Simulation summary

Formula	Symmetry	Case	Theory	Remark	Result	experiment
HfO2 (hafnium oxide)	P42/nmc, tetragonal	at 20 GPa	DFT-PBE	-	lowest optical phonon at the zone centre (negative if imaginary) 119.5 cm⁻¹; mean electronic relative permittivity 5.111	HfO2 (phase not stated) at ambient pressure: electronic permittivity 4 (refractive index squared)
Al2LaLuO6	R32, rhombohedral	-	DFT-PBEsol	-	electron effective mass 1.62 electron masses	-
N5Ti3VZr	I4mm, tetragonal	-	RPBE	doubtful: it includes the strain energy of another functional's geometry	formation energy -1.6 eV per atom	-
HfMo2N6W3	P-3m1, trigonal	-	MACE-MPA-0 (machine-learned potential)	-	lowest optical phonon at the zone centre (negative if imaginary) 62.21 cm⁻¹	-
BaCl2 (barium chloride)	Pnma, orthorhombic	on the lattice of BaBr2	DFT (r2SCAN)	without LO-TO splitting	highest zone-center phonon 175 cm⁻¹	-
TaP (tantalum phosphide)	I41md, tetragonal	-	DFT (r2SCAN)	-	lowest optical phonon at the zone centre (negative if imaginary) 141.4 cm⁻¹	-
Ag2PbO2 (silver plumbite)	C2/c, monoclinic	-	vdW-DF2	-	calculated smallest direct gap 1.803 eV	-
Mo	Im-3m	-	DFT (LDA)	-	elastic constant C44 115.1 GPa; Poisson's ratio (Hill average) 0.304; longitudinal speed of sound in a polycrystal 6.732 km/s; transverse speed of sound in a polycrystal 3.571 km/s; elastic Debye temperature 480.0 K	C44 109 GPa (single crystal, 293 K), Poisson's ratio 0.31 (293 K), longitudinal speed of sound 6.29 km/s (293 K), transverse speed of sound 3505 m/s (293 K), Debye temperature 460 K (calorimetric, natural isotopic composition)
Co2Li3Na11O9	P3, trigonal	-	DFT (r2SCAN)	-	magnetic moment 0.2 μB per atom	-
Al6C3O2	R-3m, rhombohedral	-	MACE-MPA-0 (machine-learned potential)	-	elastic constant C44 51.68 GPa	-
AlAsIn2Sb2	P3m1, trigonal	at 6 GPa	DFT-PBE	without LO-TO splitting	highest zone-center phonon 371 cm⁻¹	-
Ag3Bi2	P-3m1	-	DFT-PBE	-	density of states within about 0.2 eV of the Fermi level 0.432 states/eV per atom	-
Ta2Nb4AsP5	Cm	+2% uniaxial strain along [010]	DFT (r2SCAN)	-	longest distance from Ta to its first shell of neighbours 2.613 Å; mean transverse strain -0.628 %	-
BaCl6Pb	R-3m, rhombohedral	-	WC	doubtful: the cell is unstable against strain in DFT	elastic constant C11 24.05 GPa; elastic constant C12 23.66 GPa; elastic constant C13 26.76 GPa; elastic constant C33 78.46 GPa; elastic constant C44 12.87 GPa	-
In2GaSb3	P3m1	-1% uniaxial strain along [0001]	DFT-PBEsol	-	density of states within about 0.2 eV of the Fermi level 0.034 states/eV per atom; energy relative to the unstrained cell 0.822 meV/atom; uniaxial stress, positive in tension -0.752 GPa	-
Cd8SSeTe6	Pmm2, orthorhombic	+1% biaxial strain in the (100) plane, other dimensions held	DFT-PBE	-	energy relative to the unstrained cell 1.567 meV/atom; mean in-plane stress, positive in tension 0.849 GPa	-